Computed values

| formula | case | theory | remark | mean bond length of N bound to 4 cations (at the polarization's negative face) [Å] | mean Bader charge of N bound to 4 cations (at the polarization's negative face) [e] | mean bond length of NH2 bound to 2 cations (at the polarization's negative face) [Å] | mean Bader charge of NH2 bound to 2 cations (at the polarization's negative face) [e] | mean bond length of O bound to 2 cations (at the polarization's negative face) [Å] | mean Bader charge of O bound to 2 cations (at the polarization's negative face) [e] |
|---|---|---|---|---|---|---|---|---|---|
| isolated slab with 6 metal-atom layers built from bulk ferroelectric Pca21 HfO2 in the (001) orientation | polar axis ∥ c, 2 (O → NH)/26 Å² on each face, +/− faces defined by as-cut P | r²SCAN+rVV10 | not checked against measurements; the film left that phase as it relaxed, and what it became depends on the search | 2.16 | -1.71 | 2.33 | -0.65 | 2.03 | -1.32 |